WCaN$_{2}$ (P6$_{3}$/mmc, no. 194)
functional: r2SCAN+rVV10
volumetric mass density: 9.39 g/cm3
energy above the convex hull of competing phases: -113 meV/atom
atomisation energy per atom: 6.22 eV/atom